At the PBEsol level, tetragonal SrCaSi (P42/mmc) shows a formation enthalpy of -0.38 eV/atom.
At the PET-MAD-S 1.6 (machine-learned potential) level, tetragonal InAlAsP (P-4m2) shows an average κL at 300 K of 21.28 W/m·K, a κL perpendicular to c at 300 K of 24.80 W/m·K, a κL,c(300 K) of 14.26 W/m·K and a direction-averaged lattice contribution to the thermal conductivity at 300 K with every element isotopically pure of 21.33 W/m·K.
At the LDA level, tetragonal MoMnFeAl (P4mm) (+3.6% biaxial strain in the (100) plane, other dimensions held) shows an average DOS within approximately ±0.2 eV of the Fermi level of 0.476 states/eV per atom, an average electron speed at the Fermi level of 2.378 10⁵ m/s, an energy relative to the unstrained structure of 49.53 meV atom⁻¹ and an average in-plane normal stress (+ tensile, − compressive) of 17.15 GPa.
At the OFR2 level, trigonal NiCo2Si2 (P3m1) (on the lattice of NiCo2Ge2) shows an average DOS within approximately ±0.2 eV of the Fermi level of 0.843 states/eV per atom.